First-principles data

When a surface Ir atom (bonded to 9 Ir, and to C of the adsorbate; 1.1 Å below the adsorbate-free surface's top heavy atom) beside intact adsorbed acetylacetone (enol) on Ir(111) surface with a 1/4 ML (2×2) oxygen overlayer in fcc hollow sites (surface concentration Γ = 0.98 nm⁻²) is calculated with PBEsol ΔSCF on r2SCAN+rVV10 geometries (remark: its lab check passed, but had no case like this; a bond of the surface opens), the Ir 4f7/2 binding energy (referenced to the Fermi level, calibrated to one measured line) is 60.45 eV and the XPS chemical shift of Ir 4f7/2 from the substrate component is -0.35 eV.